Simulation summary

Q: What does PBEsol, Reuss's bound at 300 K give for AlIr2Zn (Fm-3m, no. 225)?
A: The BR (300 K, PBEsol) is 235 GPa.